formula; symmetry; functional; density ρ [g/cm^3]; formation energy with respect to competing phases [meV atom⁻¹]; cohesion energy [eV per atom]; density of states at the Fermi energy [per eV per atom]
LiTl3Bi; I4mm, No. 107; r2SCAN+rVV10; 10.27; 56; 2.37; 0.33